Computed values

LiTaO3 (space group Cmcm), (010) surface, 15.1 Å film; GGA-PBEsol; surface energy 3.1 J/m2
ScAlN2 (space group P4/mmm), neutral Sc vacancy, 32-atom cell; LDA (remark: doubtful); net spin moment of the cell 0.462 μB; largest spin moment on one atom 0.116 μB